1. Ca₄TeSeF₄ in Cmmm, ε_biax = +2% in the (001) plane: GGA-PBEsol strain energy 4.557 meV atom⁻¹, avg. in-plane stress (+ = tension) 1.969 GPa
2. Mo₂WSe₂Te₄ in P3m1, ε_biax = +1% in the (0001) plane: r²SCAN+rVV10 strain energy 2.639 meV atom⁻¹, avg. in-plane stress (+ = tension) 1.694 GPa
3. LiBiOSe in P4/nmm, -2.25% biaxial strain in the (001) plane, other dimensions held: MS1 strain energy 12.63 meV atom⁻¹, avg. in-plane stress (+ = tension) -4.910 GPa
4. tetragonal silicon disulfide in I4̄2d, ε_biax = +1.6% in the (110) plane: PET-OMAD-S+D3(BJ) (machine-learned potential) strain energy 2.196 meV atom⁻¹, avg. in-plane stress (+ = tension) 1.065 GPa
5. SiC (silicon carbide) in P6̄m2, -1% uniaxial deformation along [0001]: LDA strain energy 0.449 meV atom⁻¹, uniaxial stress σ (positive in tension) -0.361 GPa
6. PbZrCaSrO₆ in R3, +0.8% uniaxial deformation along [11̄00]: GGA-PBEsol strain energy 0.477 meV atom⁻¹, uniaxial stress σ (positive in tension) 1.375 GPa
7. Mg₄KSb₃ in R3̄m, +3% biaxial strain parallel to (0001), zero out-of-plane strain: GGA-PBEsol strain energy 14.15 meV atom⁻¹, avg. in-plane stress (+ = tension) 2.357 GPa
8. orthorhombic NiGe in Pnma, -3% uniaxial strain along [010]: r²SCAN (remark: doubtful) strain energy 3.090 meV atom⁻¹
9. Zn3CdSSe2Te in P1, -0.8% uniaxial strain along [001]: GGA-PBEsol strain energy 0.320 meV atom⁻¹, uniaxial stress σ (positive in tension) -0.529 GPa
10. ordered Sc₀.₂₅In₀.₂₅Ga₀.₅N in R3̄m, ε_biax = -2.4% in the (0001) plane: GGA-PBEsol strain energy 19.81 meV atom⁻¹, avg. in-plane stress (+ = tension) -12.84 GPa
11. ordered Sn₀.₁₂₅Si₀.₈₇₅ in R3, ε_biax = +4.5% in the (0001) plane: HSE strain energy 37.98 meV atom⁻¹, avg. in-plane stress (+ = tension) 6.604 GPa
12. CsBrF₂ in Pnnm, +1.5% biaxial strain parallel to (010), zero out-of-plane strain: GGA-PBEsol strain energy 0.910 meV atom⁻¹, avg. in-plane stress (+ = tension) 0.343 GPa
13. CsPb2F5 in I4/mmm, +1.6% uniaxial strain along [100], other dimensions held: PET-MAD-S 1.6+D3(BJ) (machine-learned potential) strain energy 1.348 meV atom⁻¹, uniaxial stress σ (positive in tension) 1.407 GPa
14. Li₂GeSe₃ in Imm2, +2% biaxial strain parallel to (001), zero out-of-plane strain: rSCAN strain energy 3.973 meV atom⁻¹, avg. in-plane stress (+ = tension) 1.379 GPa
15. AuRb₅I₄ in I4/mmm, +1.5% biaxial strain parallel to (001), zero out-of-plane strain: PET-OMat-S (machine-learned potential) strain energy 1.652 meV atom⁻¹, avg. in-plane stress (+ = tension) 0.328 GPa
16. InAuTe₂ in P1, ε_biax = -1.6% in the (001) plane: r²SCAN strain energy 3.016 meV atom⁻¹, avg. in-plane stress (+ = tension) -0.940 GPa
17. ZnS (zinc sulphide) in P3m1, ε_biax = -1% in the (112̄0) plane: Stillinger-Weber (force field) strain energy 1.253 meV atom⁻¹, avg. in-plane stress (+ = tension) -1.058 GPa
18. InBN₂ in P4̄m2, +1.5% biaxial strain parallel to (110), zero out-of-plane strain: r²SCAN+rVV10 strain energy 7.063 meV atom⁻¹, avg. in-plane stress (+ = tension) 7.570 GPa
19. ZnSe (zinc selenide), ε_biax = +2% in the (110) plane: LDA strain energy 6.517 meV atom⁻¹, avg. in-plane stress (+ = tension) 2.613 GPa
20. HgZnTe2 in P-4m2, +1.5% biaxial strain in the (001) plane: Stillinger-Weber (force field) strain energy 2.726 meV atom⁻¹, avg. in-plane stress (+ = tension) 0.935 GPa
21. In₄NP₃ in R3m, ε_biax = +2% in the (0001) plane: HSE strain energy 8.372 meV atom⁻¹, avg. in-plane stress (+ = tension) 2.851 GPa
22. ordered Sn₀.₄Ge₀.₆S₀.₄Se₀.₆ in R3m, -1.5% uniaxial deformation along [0001]: r²SCAN+rVV10 strain energy 0.392 meV atom⁻¹, uniaxial stress σ (positive in tension) -0.368 GPa
23. Sr2H4SeS3 in Cm, -3% uniaxial strain along [001]: rVV10 strain energy 1.094 meV atom⁻¹, uniaxial stress σ (positive in tension) -0.475 GPa
24. TlHF₂ in R3̄m, +1% uniaxial deformation along [0001]: GGA-PBEsol strain energy 0.092 meV atom⁻¹, uniaxial stress σ (positive in tension) 0.157 GPa
25. MoP2 in C2/m, -3% biaxial strain in the (001) plane: HSE strain energy 35.22 meV atom⁻¹, avg. in-plane stress (+ = tension) -13.92 GPa
26. NiAs-type SnCu in P63/mmc, -2.4% biaxial strain in the (10-10) plane: HSE (remark: doubtful) strain energy 9.496 meV atom⁻¹
27. Al₃In₃Sb₂As₄ in P3m1, ε_biax = -3% in the (112̄0) plane: r²SCAN strain energy 19.32 meV atom⁻¹, avg. in-plane stress (+ = tension) -3.764 GPa
28. MgCd2S3 in Immm, +4.5% shear strain between [010] and [001]: PET-OMat-S (machine-learned potential) strain energy 4.595 meV atom⁻¹, τ 1.666 GPa
29. Ag2HgGeS3Te in Cm, +3% biaxial strain in the (001) plane: GGA-PBEsol strain energy 5.612 meV atom⁻¹, avg. in-plane stress (+ = tension) 1.209 GPa
30. Mg₃BN₃ (magnesium boron nitride) in P4/mmm, +3% biaxial strain parallel to (001), zero out-of-plane strain: vdW-DF-cx strain energy 16.16 meV atom⁻¹, avg. in-plane stress (+ = tension) 7.559 GPa
31. SnPb₄Se₂Te₃ in R3m, ε_biax = -3% in the (0001) plane: GFN1-xTB (tight binding) strain energy 12.31 meV atom⁻¹, avg. in-plane stress (+ = tension) -2.227 GPa
32. Ta3Sn in Pm-3n, -1.5% uniaxial strain along [111]: r²SCAN (remark: doubtful: the k-mesh, or the interpolation on it, may be too coarse) strain energy -0.182 meV atom⁻¹, uniaxial stress σ (positive in tension) -0.010 GPa